Within r2SCAN meta-GGA, Zn4S2SeTe in P3m1 (P3m1 ordered phase, 30% dissimilar pairs) (remark: doubtful: it includes the strain energy of another functional's geometry) is found to have an energy relative to the P3m1 order with 20% unlike pairs of 0.138 meV/atom.
SnSSe in P3m1 (P3m1 order with 10% unlike pairs) was studied in PET-OMat-S+D3(BJ) (machine-learned potential), where its energy relative to the P3m1 order with 20% unlike pairs equals -0.724 meV/atom.